[ΔSCF r²SCAN with Berry-phase dipoles] NV⁻ in 3C-SiC (3 side Ge, ε = (−2, −2, +2)%): Stark dipole moment along z = 0.137 D